Formula & System & Method & Remark & Result \\
\hline
freestanding (100)-oriented tetragonal Hf₀.₅Zr₀.₅O₂ (P42/nmc) thin film with a thickness of 3 cation layers & 3.6 x 3.6 x 5.2 Å reference cell for hkl, interleaved Hf and Zr planes, uncovered surfaces & r²SCAN+rVV10 & not checked against measurements; the film left that phase as it relaxed, and what it became depends on the search & mean bond length of O bound to 2 cations (at the face with the higher vacuum level) 2.00 Å; mean Bader charge of O bound to 2 cations (at the face with the higher vacuum level) -1.24 e; mean bond length of O bound to 3 cations (at the face with the higher vacuum level) 2.13 Å; mean Bader charge of O bound to 3 cations (at the face with the higher vacuum level) -1.32 e \\
vacuum-separated HfO₂ (111) slab containing 4 cation planes and constructed from the non-centrosymmetric orthorhombic structure (space group Pca2_1) & Ps along c, 1 × (OH⁻ on the + face, H⁺ on the − face) adsorbed per cell of area 45 Å² & r²SCAN+rVV10 & not checked against measurements & mean bond length of O bound to 2 cations (at the polarization's negative face) 2.00 Å; mean Bader charge of O bound to 2 cations (at the polarization's negative face) -1.28 e; mean bond length of O bound to 3 cations (at the polarization's negative face) 2.14 Å; mean Bader charge of O bound to 3 cations (at the polarization's negative face) -1.33 e; mean bond length of O bound to 4 cations (at the polarization's negative face) 2.17 Å; mean Bader charge of O bound to 4 cations (at the polarization's negative face) -1.33 e \\
free-standing ZrO₂ slab (parent phase: monoclinic P21/c, orientation: (100), cation layers: 6) & 1×2 lateral cell, bare surfaces & r²SCAN+rVV10 & not checked against measurements & mean bond length of O bound to 2 cations (at the surface) 1.98 Å; mean Bader charge of O bound to 2 cations (at the surface) -1.21 e; mean bond length of O bound to 4 cations (at the surface) 2.25 Å; mean Bader charge of O bound to 4 cations (at the surface) -1.39 e \\